- iron rhodium germanide FeRh$_{2}$Ge (Fm$\bar{3}$m), using the FeCo$_{2}$Ge cell parameters: PBEsol magnetic moment per atom 0.83 Bohr magnetons per atom [measured: unstrained FeRh2Ge (phase not stated): saturation moment per atom 0.547 μB (77 K, in 3 kOe)]
- Sc2In4Te3S5 (Pm), +2.25% shear strain between [100] and [010]: r2SCAN+D3(BJ) average DOS within approximately ±0.4 eV of the Fermi level 0.309 states/eV per atom, strain energy per atom 0.894 meV atom⁻¹, stress in shear 0.459 GPa
- Zr$_{3}$S$_{2}$SeTe$_{3}$ (R3): r2SCAN+D3(BJ) mean atomic volume 27.4 Å^3/atom
- Zr2CoNiSi2 (C2/m), +1.5% uniaxial strain along [100], other dimensions held: r2SCAN average nearest-neighbor distance 2.474 Å, d$_{min}$(Co–first shell) 2.325 Å, maximum first-shell Co–neighbour separation r$_{max}$ 2.544 Å
- tin silicide Sn$_{3}$Si (I$\bar{4}$2d): r2SCAN (remark: doubtful: the k-mesh, or the interpolation on it, may be too coarse) average DOS within approximately ±0.2 eV of the Fermi level 0.477 states/eV per atom
- K3NaNb4O12 (Im-3m), -2.4% biaxial strain in the (111) plane: PBEsol (remark: doubtful: the result may have an error that comes from the set-up or the analysis) electron band mass 0.37 m_0
- C$_{12}$H$_{16}$NiO$_{2}$S$_{8}$ (P$\bar{1}$), at 2 gigapascals: HSE06+D3(BJ) lowest optical phonon frequency at Γ (imaginary shown as negative) 60.33 cm-1
- MgZrPdZn (F-43m): PET-OMat-S (machine-learned potential) (remark: without LO-TO splitting) highest Γ-point phonon frequency 250 cm-1